Simulation summary

When an interstitial P atom (P_i) in 4H-SiC in P6_3mc (4H polytype, charge state +1) is calculated with r2SCAN + T-matrix (remark: not checked against measurements; the defect's scattering is probably a little low; a charged defect's resonance can depend on the cell's size), the ν_res, lowest resonant scattering frequency of phonons, sharp or broad, from phase shifts is 5.3 THz.